r²SCAN+U run on NiPtO₄ (space group No. 65), at a temperature of 600 K finished: median free path (heat carriers) = 25 nm, median speed (heat carriers) = 3.3 km/s, median lifetime (heat carriers) = 7.5 ps
r²SCAN+U run on CaMn(BO3)2 (space group R-3), at 600 K finished: median free path (heat carriers) = 18 nm, median speed (heat carriers) = 4.3 km/s, median lifetime (heat carriers) = 3.4 ps
r²SCAN+U run on ZnMnF₆ (space group No. 148), at a temperature of 600 K finished: median free path (heat carriers) = 7.9 nm, median speed (heat carriers) = 3.1 km/s, median lifetime (heat carriers) = 2.8 ps
r²SCAN run on BaSrLaBiO₆ (space group No. 7), at a temperature of 300 K finished: median free path (heat carriers) = 18 nm, median speed (heat carriers) = 2.4 km/s, median lifetime (heat carriers) = 6.4 ps
r²SCAN+rVV10 run on TlGaTe₂ (space group No. 140), at a temperature of 300 K finished: median free path (heat carriers) = 4.2 nm, median speed (heat carriers) = 1.3 km/s, median lifetime (heat carriers) = 3.5 ps
r²SCAN run on Ag2CdO4 (space group I41/amd), at 600 K finished: median free path (heat carriers) = 12 nm, median speed (heat carriers) = 3.5 km/s, median lifetime (heat carriers) = 2.6 ps
r²SCAN+rVV10 run on Sn₂SeS (space group No. 11), at a temperature of 300 K finished: median free path (heat carriers) = 11 nm, median speed (heat carriers) = 1.5 km/s, median lifetime (heat carriers) = 8.0 ps
r²SCAN run on Sr₃AlHO₄ (space group No. 140), at a temperature of 300 K finished: median free path (heat carriers) = 4.0 nm, median speed (heat carriers) = 2.7 km/s, median lifetime (heat carriers) = 2.1 ps
r²SCAN run on CsUO₃Cl (space group No. 11), at a temperature of 300 K finished: median free path (heat carriers) = 3.2 nm, median speed (heat carriers) = 1.6 km/s, median lifetime (heat carriers) = 2.5 ps
r²SCAN run on CaB₆O₁₀ (space group No. 14), at a temperature of 600 K finished: median free path (heat carriers) = 2.8 nm, median speed (heat carriers) = 2.3 km/s, median lifetime (heat carriers) = 1.7 ps
r²SCAN+U run on Sr₃CaMnO₆ (space group No. 167), at a temperature of 600 K finished: median free path (heat carriers) = 14 nm, median speed (heat carriers) = 3.4 km/s, median lifetime (heat carriers) = 3.3 ps
r²SCAN run on Ca3Sc2(SeO3)6 (space group R-3c), at 300 K finished: median free path (heat carriers) = 23 nm, median speed (heat carriers) = 2.5 km/s, median lifetime (heat carriers) = 6.9 ps